Calculated properties

According to transition-state theory on optB88-vdW//r2SCAN+rVV10, the reaction MoOF4 → MoOF3* + F* at a full inhibitor layer of butanethiol (bound by BuSH → C4H9S* + ½ H2; 5.9 per nm²) on bare (110) face of molybdenum (lateral cell area 1.54 nm², under 10 Pa of gas) (remark: not checked against measurements; from a constrained structure, not a true saddle; its electronic state is in doubt; the inhibitors move aside, over an unknown barrier; the top may be a constrained point on the way into the layer; with estimated vibrations) has a log kb (base 10, backward reaction, s⁻¹) at 400 °C of -0.2.

According to transition-state theory on rev-vdW-DF2//r2SCAN+rVV10, the reaction HfCl4 → HfCl3* + Cl* at a full inhibitor layer of hexafluoroacetylacetone (enol) (bound by Hhfac → C5HO2F6* + ½ H2; 2.0 per nm²), less one molecule per cell, on bare (110) face of tungsten (lateral cell area 1.48 nm², under 10 Pa of gas) (remark: not checked against measurements; with estimated vibrations) has a log kb (base 10, backward reaction, s⁻¹) at 250 °C of 10.8 and a log10(r_fwd / s⁻¹) per site at 250 °C, reverse reaction neglected of 4.1.

According to transition-state theory on r2SCAN+rVV10, the reaction [C6H5S]* + HfCl4 → Cl* + [C6H5S]HfCl3 at a full inhibitor layer of benzenethiol (bound by PhSH + OH* → C6H5S* + H2O; 4.2 per nm²) on a-HfO2 slab with 6.7 surface OH per nm² (lateral cell area 1.19 nm², under 10 Pa of gas) (remark: not checked against measurements; in the adsorbed product the ligand only bridges to the surface; one patch of a glass that a learned potential made; other bonds change too; with estimated vibrations) has a log kb (base 10, backward reaction, s⁻¹) at 250 °C of 4.8, a −kB d ln k_des/d(1/T) of the gaseous product at 250 °C of 0.79 eV, a log10 of the pre-exponential factor for product desorption in s⁻¹ at 250 °C of 19.7 and a lg(k_des/s⁻¹) for gaseous product desorption, T = 250 °C of 12.0.

At the transition-state theory on optB88-vdW//r2SCAN+rVV10 level, the reaction RuO4 → RuO3* + O* at a full inhibitor layer of 1,3-dimethylimidazol-2-ylidene (bound by IMe → C5H7N2* + ½ H2; 3.4 per nm²) on clean (100)-oriented TiN surface (lateral cell area 1.78 nm², under 10 Pa of gas) (remark: not checked against measurements; from a constrained structure, not a true saddle; its electronic state is in doubt; other bonds change too; with estimated vibrations) shows a log kb (base 10, backward reaction, s⁻¹) at 250 °C of 6.7 and a log10 of the reaction probability per surface collision at 250 °C of 0.0.